Calculated properties

## HfTiAsP (space group P$\bar{6}$m2)
MACE-MPA-0 (machine-learned potential) results
remark: without LO-TO splitting
maximum zone-center phonon frequency (no LO-TO splitting): 324 cm⁻¹

## tetragonal BaPbO3 (space group I4/mcm), +1% biaxial strain in the (100) plane
PBEsol results
remark: without LO-TO splitting
maximum zone-center phonon frequency (no LO-TO splitting): 582 cm⁻¹

## La$_2$S$_2$Te (space group P$\bar{3}$m1)
r2SCAN results
remark: without LO-TO splitting
maximum zone-center phonon frequency (no LO-TO splitting): 248 cm⁻¹

## CaScSeS (space group R3m)
PBEsol results
remark: without LO-TO splitting
maximum zone-center phonon frequency (no LO-TO splitting): 300 cm⁻¹

## CsH$_2$As (space group C2)
PET-MAD-S 1.6+D3(BJ) (machine-learned potential) results
remark: without LO-TO splitting
maximum zone-center phonon frequency (no LO-TO splitting): 2061 cm⁻¹

## Ca$_3$Cu$_2$Zn$_2$P$_4$ (space group P$\bar{3}$m1), uniaxially strained by -4.5% along [0001]
WC results
remark: without LO-TO splitting
maximum zone-center phonon frequency (no LO-TO splitting): 336 cm⁻¹

## marcasite osmium dinitride
r2SCAN results
remark: without LO-TO splitting
maximum zone-center phonon frequency (no LO-TO splitting): 867 cm⁻¹

## Na$_2$Rh (space group Fm$\bar{3}$m), 4 GPa
PBEsol results
remark: doubtful; without LO-TO splitting
maximum zone-center phonon frequency (no LO-TO splitting): 203 cm⁻¹

## Zr6AgIn (space group Pm-3)
PET-MAD-S 1.6 (machine-learned potential) results
remark: without LO-TO splitting
maximum zone-center phonon frequency (no LO-TO splitting): 198 cm⁻¹

## TiRuAl$_2$ (space group F$\bar{4}$3m)
PBEsol results
remark: without LO-TO splitting
maximum zone-center phonon frequency (no LO-TO splitting): 380 cm⁻¹

## β-PbO (space group Pbcm), +0.5% biaxial strain in the (100) plane
rVV10 results
remark: without LO-TO splitting
maximum zone-center phonon frequency (no LO-TO splitting): 392 cm⁻¹

## MgHgTe$_2$ (space group P3m1)
HSE06 results
remark: without LO-TO splitting
maximum zone-center phonon frequency (no LO-TO splitting): 264 cm⁻¹

## ZrSn$_2$Te$_6$ (space group P$\bar{3}$1m)
r²SCAN+rVV10 results
remark: doubtful: it relaxed to a cell whose proportions differ from the given one's by over 8%; without LO-TO splitting
maximum zone-center phonon frequency (no LO-TO splitting): 193 cm⁻¹

## In$_2$AlP$_2$As (space group P3m1)
PBEsol results
remark: without LO-TO splitting
maximum zone-center phonon frequency (no LO-TO splitting): 422 cm⁻¹

## Rh$_2$ZnAl (space group Fm$\bar{3}$m), uniaxially strained by +1% along [001]
HSE06 results
remark: without LO-TO splitting
maximum zone-center phonon frequency (no LO-TO splitting): 299 cm⁻¹

## VPd3 (space group Pm-3m), +2.25% uniaxial strain along [111]
MEAM (force field) results
remark: not the ground state; without LO-TO splitting
maximum zone-center phonon frequency (no LO-TO splitting): 259 cm⁻¹

## wurtzite beryllium sulfide (space group P6$_3$mc), -0.75% biaxial strain parallel to (11$\bar{2}$0)
r2SCAN results
remark: without LO-TO splitting
maximum zone-center phonon frequency (no LO-TO splitting): 615 cm⁻¹

## Ti$_3$S$_5$Se (space group Cm), using the Hf$_3$S$_5$Se cell parameters
r²SCAN+D3(BJ) results
remark: without LO-TO splitting
maximum zone-center phonon frequency (no LO-TO splitting): 334 cm⁻¹

## stannite-type Cu$_2$HgSnSe$_4$, uniaxially strained by +0.5% along [110]
PBEsol results
remark: without LO-TO splitting
maximum zone-center phonon frequency (no LO-TO splitting): 223 cm⁻¹

## MgGePAs (space group I212121), on the lattice of MgSnPAs
PBEsol results
remark: without LO-TO splitting
maximum zone-center phonon frequency (no LO-TO splitting): 303 cm⁻¹

## Li$_2$TlBiO$_4$ (space group I$\bar{4}$2m)
HISS+SOC results
remark: without LO-TO splitting
maximum zone-center phonon frequency (no LO-TO splitting): 549 cm⁻¹

## silicon sesquioxide (space group P2$_1$/c)
PBEsol results
remark: without LO-TO splitting
maximum zone-center phonon frequency (no LO-TO splitting): 953 cm⁻¹

## HfPt$_2$Au (space group P4/mmm)
HSE06 results
remark: without LO-TO splitting
maximum zone-center phonon frequency (no LO-TO splitting): 149 cm⁻¹

## CaO2 (space group C2/c), +3% uniaxial strain along [010], other dimensions held
r²SCAN+D4 results
remark: without LO-TO splitting
maximum zone-center phonon frequency (no LO-TO splitting): 886 cm⁻¹

## ZrPd$_5$ (space group Cmmm)
r2SCAN results
remark: without LO-TO splitting
maximum zone-center phonon frequency (no LO-TO splitting): 201 cm⁻¹

## TiPt4Al3 (space group I4/mmm), on the lattice of TiRu4Al3
r2SCAN results
remark: without LO-TO splitting
maximum zone-center phonon frequency (no LO-TO splitting): 384 cm⁻¹

## Zn4CdS5 (space group I-4m2)
PBEsol results
remark: without LO-TO splitting
maximum zone-center phonon frequency (no LO-TO splitting): 328 cm⁻¹

## CsLiPtF$_6$ (space group P312)
HSE06 results
remark: without LO-TO splitting
maximum zone-center phonon frequency (no LO-TO splitting): 607 cm⁻¹

## Ag2InBS4 (space group I-4)
r2SCAN results
remark: without LO-TO splitting
maximum zone-center phonon frequency (no LO-TO splitting): 595 cm⁻¹

## Ba2SrCaSb2 (space group P-4m2)
HSE06 results
remark: without LO-TO splitting
maximum zone-center phonon frequency (no LO-TO splitting): 173 cm⁻¹

## Ga$_4$PAsSb$_2$ (space group Pmm2), uniaxially strained by -0.75% along [010]
PBEsol results
remark: without LO-TO splitting
maximum zone-center phonon frequency (no LO-TO splitting): 323 cm⁻¹

## SrPtSn (space group P4/nmm)
PBEsol results
remark: without LO-TO splitting
maximum zone-center phonon frequency (no LO-TO splitting): 153 cm⁻¹